At the r2SCAN0 level, La2Sm3Th3O12 (R3m) (remark: 4f levels left out) shows a computed least direct gap of 1.79 eV.